1. amorphous SiO2 with 4.1 F atoms/nm², C atom (bonded to 2 H, N and C; C-N 1.46 Å, C-C 1.52 Å; one of 7 alike) of intact adsorbed Hf(NEt2)4, θ = 0.69 nm⁻²: r²SCAN+rVV10 (remark: one small patch, and a learned potential made the glass; the surface is metastable, as it has a lower form) shortest C–H bond length 1.09 angstrom, length of the longest carbon–hydrogen bond 1.10 angstrom, height above the topmost non-hydrogen atom of the adsorbate-free surface 2.5 angstrom